DFT results

crystal	case	functional	remark	result
P42/nmc tetragonal Hf0.5Zr0.5O2, Fe on 18.8% of cation sites, compensating O vacancies on 4.69% of O sites	stress-free, one quasi-random Hf13Zr13Fe6O61 cell	r²SCAN+rVV10	the tetragonal cell is distorted, and is tetragonal only on average	cell volume normalized per cation site 32.93 Å^3; net spin moment per supercell from a spin-parallel start 30 μ_B
rock salt AlN with Mg on 25% of the cation sites and Hf on 25% of the cation sites	stress-free, one quasi-random Al24Mg12Hf12N48 cell	r²SCAN+rVV10	-	cell volume normalized per cation site 19.49 Å^3
wurtzite-type Al0.67Sc0.33N with boron substituted on 2.08% of the cation sites	stress-free, one quasi-random Al31Sc16BN48 cell	r²SCAN+rVV10	-	cell volume normalized per cation site 22.85 Å^3; ratio of the c to the a lattice parameter 1.520; ū (cell-averaged internal parameter) 0.3963
Y-substituted Ga0.75Sc0.25N in the zinc blende structure, with an Y cation site fraction of 16.7%	stress-free, one quasi-random Ga28Sc12Y8N48 cell	r²SCAN+rVV10	-	cell volume normalized per cation site 26.07 Å^3
Ca/Zr co-substituted wurtzite Al0.75Sc0.25N with cation-site fractions of 4.17% Ca and 4.17% Zr	stress-free, one quasi-random Al32Sc12Zr2Ca2N48 cell	r²SCAN+rVV10	-	cell volume normalized per cation site 23.31 Å^3; ratio of the c to the a lattice parameter 1.535; ū (cell-averaged internal parameter) 0.3945
wurtzite Al0.67Sc0.33N with Hf on 4.17% of the cation sites and C on 4.17% of the anion sites	stress-free, one quasi-random Al30Sc16Hf2C2N46 cell	r²SCAN+rVV10	-	cell volume normalized per cation site 23.38 Å^3; ratio of the c to the a lattice parameter 1.499; ū (cell-averaged internal parameter) 0.4026
Hf0.5Zr0.5O2:(Gd,Ta) in the polar Pca2₁ phase, on 6.25% and 6.25% of cation sites respectively	stress-free, one quasi-random Hf14Zr14Gd2Ta2O64 cell	r²SCAN+rVV10	-	cell volume normalized per cation site 33.77 Å^3; ⟨δ_polar⟩ of the anions from fluorite sites 0.286 angstrom
tetragonal (P42/nmc) Hf0.5Zr0.5O2 with Si on 6.25% of the cation sites	clamped to the polar phase's (001) plane at -3% biaxial strain, in its own lowest orientation, one quasi-random Hf15Zr15Si2O64 cell	r²SCAN+rVV10	the tetragonal cell is distorted, and is tetragonal only on average	cell volume normalized per cation site 32.86 Å^3; in-plane film stress, averaged over the two in-plane directions (tensile > 0) -6.1 GPa
P42/nmc tetragonal ZrO2, Ca on 3.12% of cation sites, compensating O vacancies on 1.56% of O sites	clamped to the polar phase's (001) plane at -2% biaxial strain, in its own lowest orientation, one quasi-random Zr31CaO63 cell	r²SCAN+rVV10	-	cell volume normalized per cation site 32.89 Å^3; in-plane film stress, averaged over the two in-plane directions (tensile > 0) -7.3 GPa
Yb-doped polar orthorhombic Hf0.5Zr0.5O2 (Pca2₁) with Yb on 6.25% of cation sites and charge-compensating vacancies on 1.56% of O sites	stress-free, one quasi-random Hf15Zr15Yb2O63 cell, lowest unconstrained path found for polarization reversal in 32 formula units	r²SCAN+rVV10	4f levels left out	transition-state cell volume normalised by the number of cation sites 33.71 Å^3; calculated E_gap (at the transition state) 4.28 eV
P42/nmc tetragonal ZrO2, Ga on 6.25% of cation sites, compensating O vacancies on 1.56% of O sites	clamped to the polar phase's (111) plane at 0% biaxial strain, in its own lowest orientation, one quasi-random Zr30Ga2O63 cell	r²SCAN+rVV10	-	cell volume normalized per cation site 33.51 Å^3; in-plane film stress, averaged over the two in-plane directions (tensile > 0) 1.1 GPa
wurtzite AlN with Ti on 4.17% of the cation sites and C on 4.17% of the anion sites	stress-free, one quasi-random Al46Ti2C2N46 cell, uniform polarization reversal through the layered hexagonal structure	r²SCAN+rVV10	-	transition-state cell volume normalised by the number of cation sites 19.85 Å^3; c/a ratio at the transition state 1.307; calculated E_gap (at the transition state) 2.38 eV
antipolar Pbca phase of Hf0.5Zr0.5O2 with 6.25% Ti substitution on the cation sublattice	clamped to the polar phase's (001) plane at +2% biaxial strain, in its own lowest orientation, one quasi-random Hf15Zr15Ti2O64 cell	r²SCAN+rVV10	-	cell volume normalized per cation site 33.63 Å^3; in-plane film stress, averaged over the two in-plane directions (tensile > 0) 7.8 GPa
layered hexagonal phase of GaN with a scandium cation fraction of 8.33%, constrained to stay flat	clamped to the wurtzite phase's (0001) plane at 0% biaxial strain, one quasi-random Ga44Sc4N48 cell	r²SCAN+rVV10	-	cell volume normalized per cation site 22.32 Å^3; ratio of the c to the a lattice parameter 1.565; in-plane film stress, averaged over the two in-plane directions (tensile > 0) -19.3 GPa
Sr-doped polar orthorhombic ZrO2 (Pca2₁) with Sr on 3.12% of cation sites and charge-compensating vacancies on 1.56% of O sites	(001) film at +3% biaxial strain, one quasi-random Zr31SrO63 cell	r²SCAN+rVV10	-	cell volume normalized per cation site 35.65 Å^3; ⟨δ_polar⟩ of the anions from fluorite sites 0.232 angstrom; in-plane film stress, averaged over the two in-plane directions (tensile > 0) 10.2 GPa
wurtzite-type Ga0.75Sc0.25N with lutetium substituted on 12.5% of the cation sites	stress-free, one quasi-random Ga30Sc12Lu6N48 cell	r²SCAN+rVV10	-	cell volume normalized per cation site 25.10 Å^3; ratio of the c to the a lattice parameter 1.547; ū (cell-averaged internal parameter) 0.3918